Rb2LiCrBr6 (P-3m1), (10-10)-oriented surface, 12.6 Å thick film
functional: r2SCAN
total magnetic moment per atom: 0.30 μB per atom

FePd2Au (P4/mmm), (110)-oriented surface, 5.9 Å thick film
functional: PBEsol
total magnetic moment per atom: 0.96 μB per atom

Fe2Ir (C2/m), (110)-oriented surface, 7.9 Å thick film
functional: r2SCAN
total magnetic moment per atom: 2.38 μB per atom

Mn2RhAuSb2 (P-4m2)
functional: PBEsol+SOC
total magnetic moment per atom: 1.34 μB per atom

Fe5Ga (C2/m)
functional: r2SCAN
total magnetic moment per atom: 2.09 μB per atom

FeCo4Pt5 (Pmmm), (110)-oriented surface, 8.6 Å thick film
functional: r2SCAN
total magnetic moment per atom: 1.36 μB per atom

CaMnFeGe2 (I-4m2), (100) surface, 3.9 Å film
functional: HSE06
total magnetic moment per atom: 1.19 μB per atom

Co3Si (Pmmn)
functional: r2SCAN+rVV10
total magnetic moment per atom: 1.00 μB per atom